Calculated properties

GaN, Sc dopant on a Ga site neighboring a Si dopant on a Ga site, charge +1, C1 symmetry, local vibrational mode: the 5th highest of 7, in a phonon gap by r2SCAN meta-GGA → angle of the motion from the c axis (for the defect's Si) 89 degrees